Computed values

Within HSE06, CaCuBi [P4/nmm] is found to have a density of states within about 0.2 eV of the Fermi energy of 0.048 states/eV per atom. In2Ru8Sc5Ti [P2/m] was studied in PBEsol, where its lowest zone-center optical phonon frequency (negative if imaginary) equals 91.61 cm^-1.